Calculated properties

alpha-Al2O3, H_i–Zn_Al center, charge +1, spin 1/2, about C1 symmetry, nucleus: Al with 6 O at 1.82 to 1.98 Å, 1.89 Å from the atom with the most spin / r²SCAN on HSE06 geometries (remark: the isotropic part lacks core polarization) / a_iso(²⁷Al) -20.7 MHz / ²⁷Al anisotropic hyperfine constant b (A∥ = a + 2b) 0.67 MHz
w-AlN, O_N–Ga_Al center, charge 0, spin 1/2, about Cs symmetry, nucleus: Al with 4 N at 1.87 to 1.90 Å, 6.27 Å from the atom with the most spin, mean of 2 alike / DD-PBE0 on HSE06 geometries (remark: this charge is never the stable one; rough, as it's sensitive to the k-mesh; the isotropic part lacks core polarization) / a_iso(²⁷Al) 7.84 MHz / ²⁷Al anisotropic hyperfine constant b (A∥ = a + 2b) -0.13 MHz